Nb2VTaS8, two-dimensional (2D) nanosheet by PBE → WF 5.42 eV
ReSSe, two-dimensional (2D) nanosheet by PBEsol (remark: doubtful) → WF 4.17 eV
SnGeS2TeSe, sheet, +3% uniaxial strain in its plane, at right angles to a shortest lattice vector, other dimensions held by PBE → WF 5.30 eV
CrWSn2S8, two-dimensional (2D) nanosheet by PBEsol (remark: doubtful) → WF 3.81 eV
Pt2SeTe, sheet by HSE06 (remark: doubtful: this k-mesh is coarse for a metal) → WF 5.02 eV
LiGaSSe, sheet by PBE+D4 (remark: doubtful: the cell's symmetry or starting geometry may have kept it from a lower structure) → WF 6.63 eV
iron monotelluride, two-dimensional (2D) nanosheet by PBE → WF 4.24 eV
SnZrS2Te2, sheet, +0.75% biaxial strain in its plane by rev-vdW-DF2 (remark: doubtful) → WF 4.57 eV
Nb3S4Se2, two-dimensional (2D) nanosheet by PBE (remark: doubtful) → WF 5.94 eV
Mo2NbTaSe8, two-dimensional (2D) nanosheet, uniaxial ΔL/L0 = +0.75% along the in-plane direction orthogonal to a shortest lattice vector by LDA → WF 5.73 eV
vanadium(IV) sulfide, two-dimensional (2D) nanosheet by LDA → WF 6.14 eV
molybdenum(IV) telluride, two-dimensional (2D) nanosheet by PBE → WF 4.51 eV